Al solute at the Σ9(114)[1-10] STGB in fcc Cu, one solute atom per 1.08 nm² by DFT-r2SCAN (remark: this method missed its lab check) -> segregation energy at the most stable site, relative to a substitutional site in bulk Cu (negative = favorable segregation) -0.09 eV